crystal & symmetry & case & method & remark & result \\
\hline
bare Ru(0001) surface & - & pivalic acid adsorbed, lateral cell area: 1.01 nm² & r²SCAN+rVV10 & - & nearest-neighbour distance from the molecule's O to surface Ru 2.13 Å; maximum O-H bond elongation upon adsorption 4 %; sum of the Bader net atomic charges over the adsorbed molecule -0.05 e \\
carbon (C) & #227 & ordered alloy with N substituting for 1 of 16 C atoms, C$_{15}$N (R3m), uncharged cell, pure shear stress on (111) along [11$\bar{2}$], other stresses zero & DFT-r2SCAN & not checked against measurements; the cell distorts with no load, and only one orientation of that was followed; earlier instabilities weren't tested & ideal shear strength (ISS) taken as the first peak in true stress 34.6 GPa; γ$_{eng}$ at τ$_{peak}$ 8.8 % \\
MnP-type NiSi(010) / 7 atomic planes of N-terminated rock-salt TiN(111) / bcc W(110) junction & - & listed bottom to top, 4:15:16 surface-cell match, strain ≤ 4.1%, close-packed rows parallel & r²SCAN + Landauer transport & this method missed its lab check on sharp joins of pure metals; an idealized interface; may not be converged; a lower structure may exist & AR 7.32 fΩ m²; average reflected fraction of electrons incident from the lower NiSi crystal 80.1 %; average reflection probability R for electrons incident from the upper W side 85.9 %; Landauer conductance divided by cross-sectional area 0.1135 ×10¹⁵ S/m² \\
the reaction RuCl2* → RuCl* + Cl* on Ru/Si-terminated CsCl-type RuSi(110) & - & - & harmonic transition-state theory on RPBE//rev-vdW-DF2 & - & decadic logarithm of the forward rate coefficient in s⁻¹ at 200 °C 4.0; decadic logarithm of the forward rate coefficient in s⁻¹ at 300 °C 5.6; decadic logarithm of the forward rate coefficient in s⁻¹ at 400 °C 6.7; log10 of the reverse rate coefficient in s⁻¹ per surface site at 300 °C, for unit coverages of the reacting species 7.8 \\
Si dangling bond back-bonded to three O atoms near the Si(001)/SiO$_{2}$ interface, model 2 & - & 2.6 Å into the amorphous SiO2 from interface 1, total charge 0, reaction: Si• + H2 → Si-H + H & LC-ωPBE & one path at one site in one model; the reactants have a lower arrangement; the products have a lower arrangement; the same calculation in HSE06 missed its lab check & ΔE$_{rxn}$ 0.11 eV \\
loss of one H atom from adsorbed AlHI to the Cu(111) surface, leaving AlI* and H* & - & - & harmonic transition-state theory on r²SCAN+rVV10//rev-vdW-DF2 & the same calculation in rev-vdW-DF2 missed its lab check on barriers; an adsorbate has partly split & decadic logarithm of the forward rate coefficient in s⁻¹ at 200 °C 9.7; decadic logarithm of the forward rate coefficient in s⁻¹ at 300 °C 10.2; decadic logarithm of the forward rate coefficient in s⁻¹ at 400 °C 10.6 \\
TeBr + H⁺ + 2e⁻ channel in the electron ionization of gas-phase TeHBr & - & - & r²SCAN-D4//ωB97X-D3(BJ) & not checked against measurements & thermodynamic threshold energy at 0 K 16.09 eV \\
[PH(O)$_{2}$-F]⁻ + OH⁻ reaction (P–F bond cleavage, aqueous) & - & 1 M etchant, +3 explicit H2O, direct reaction, no adduct formed & ωB97M-V/SMD//B3LYP-D4 & this method missed its lab check; the change with temperature is unreliable; continuum solvation is poor at so high a charge & activation free energy at 80 °C (largest rise from the reactants or any earlier minimum) 91.0 kJ/mol; lg(k/s⁻¹) per bond from Eyring theory at 80 °C and c(etchant) = 1 mol/L -0.6 \\
Nb(110) bearing 4.9 terrace Cl per nm² & - & etch step *NbOCl2 + *Cl → NbOCl3(g) (the Nb is an adatom, and takes Cl from the terrace), lateral cell area of 1.23 nm² & transition-state theory on rev-vdW-DF2//r²SCAN+rVV10 & not checked against measurements; the initial surface has a lower form; the products lie above the transition state & log10 k for crossing the barrier at 25 °C (k in s⁻¹) 10.4; log10 k for crossing the barrier at 250 °C (k in s⁻¹) 11.3; log10 k for crossing the barrier at 600 °C (k in s⁻¹) 11.8 \\
pristine CoSi$_{2}$(111) terminated by a complete Si–Co–Si triple layer & - & Cl atom (bonded to Si and Co of the surface) of reacted WCl5 (split into Cl2W (on Co and Si), 2 × Cl (on Si) and Cl (on Co and Si)), at a coverage of 0.91/nm² & r²SCAN ΔSCF on r²SCAN+rVV10 geometries & its lab check passed, but had no case like this; other products may be lower & binding energy E$_{b}$ of the chlorine 2p3/2 level with respect to the Fermi energy after calibration to one experimental line 198.62 eV \\
isolated neutral Na–Ru atom pair & - & lowest electronic state found, interaction energy divided by the bare nuclear Coulomb repulsion & scalar-relativistic r²SCAN & not checked against measurements & interatomic screening function at 0.5 Å separation 0.0685; interatomic screening function at 0.6 Å separation 0.0453; interatomic screening function at 0.7 Å separation 0.0314; interatomic screening function at 0.8 Å separation 0.0225; interatomic screening function at 0.9 Å separation 0.0164; interatomic screening function at 1 Å separation 0.0119 \\
the gas-phase dissociative ionization e⁻ + ZrCpCl → ZrCp⁺ + Cl + 2 e⁻ & - & - & PBE0-D3(BJ)//ωB97X-D3(BJ) & not checked against measurements & thermodynamic threshold energy at 0 K 10.95 eV \\